First-principles data

La8Au2In (space group C2/m); r2SCAN; energy width ΔE of the hyperbolic window 0.00 eV; absorptive part ε<sub>2</sub> of the interband dielectric function averaged from 800 to 2500 nm 52
Ni4GaGe (space group Pmc21); r2SCAN; energy width ΔE of the hyperbolic window 0.00 eV; absorptive part ε<sub>2</sub> of the interband dielectric function averaged from 800 to 2500 nm 54
Mg<sub>2</sub>Ag<sub>6</sub>Zn (space group P4<sub>2</sub>/mnm); r2SCAN; energy width ΔE of the hyperbolic window 0.00 eV; absorptive part ε<sub>2</sub> of the interband dielectric function averaged from 800 to 2500 nm 58
Sr<sub>3</sub>Zn<sub>2</sub>Ga<sub>9</sub> (space group Immm); r2SCAN; energy width ΔE of the hyperbolic window 0.00 eV; absorptive part ε<sub>2</sub> of the interband dielectric function averaged from 800 to 2500 nm 43